Computed values

formula & symmetry & theory & remark & energy of formation [eV per atom] & measured \\
\hline
Ti₄CoHg₃ intermetallic & P4/mmm & PBEsol & doubtful: it relaxed to a cell whose proportions differ from the given one's by over 8% & -0.18 & - \\
lanthanum yttrium oxide LaY₂O₄ & Cmcm & r²SCAN & - & -3.56 & - \\
Co₄Fe₅Ni intermetallic & P2/m & PBEsol & - & 0.00 & - \\
Sr₂Os₄GeP₃ & Amm2 & HSE06 & doubtful: it includes the strain energy of another functional's geometry & -0.63 & - \\
Cs₂IrCl₄IBr & I4mm & revTPSS & doubtful: it includes the strain energy of another functional's geometry & -1.14 & - \\
Ti₂MoGe₂Si₄ & C222 & PBEsol & - & -0.56 & - \\
Hf8NiAg3 & P4/mmm & LDA & doubtful: it includes the strain energy of another functional's geometry & -0.16 & - \\
lutetium carbide LuC₂ & C2/m & PET-OMat-S (machine-learned potential) & - & -0.32 & LuC2 (I4/mmm): formation enthalpy -117 kJ/mol (298 K) \\